{"formula": "Sn on S's site in free-standing monolayer 2H-MoS2", "xc": "rev-vdW-DF2", "remark": "not checked against measurements", "formation energy when neutral (from α-Sn and α-S) [eV]": 2.80}
{"formula": "gold adatom on a free-standing trigonal-prismatic (2H) MoSe2 monolayer", "xc": "hybrid DFT (HSE06)", "remark": "not checked against measurements", "formation energy of the neutral defect relative to bulk fcc Au [eV]": 2.44}